First-principles data

Crystal	Symmetry	Theory	Result
D022 TaNi<sub>3</sub>	I4/mmm	LDA	density of states within about 0.2 eV of the Fermi level 0.357 states/eV per atom; mean Fermi velocity 4.555 10⁵ m/s
hexagonal Ti<sub>6</sub>Ga<sub>2</sub>C	P-62m	MACE-MPA-0 (machine-learned potential)	formation energy -0.43 eV/atom